r²SCAN gives an O atom (bonded to 2 Ga and 1 Zn; 3.03 Å from the defect) at an O vacancy (charge 0; the missing O was bonded to 1 In, 2 Ga and 1 Zn; nearest metals Ga at 1.5 Å, Ga at 1.7 Å, Zn at 2.2 Å, In at 2.4 Å and Ga at 3.5 Å) in InGaZnO4 in the amorphous state (remark: such values missed their lab check; a learned potential made the glass) a ¹⁷O quadrupolar coupling constant C_Q of 5.97 MHz and an EFG tensor asymmetry of 0.61.